At the DFT-HSE06 level, trigonal MoWSe₃Te (P3m1, trigonal) shows a calculated min. direct gap of 1.170 eV.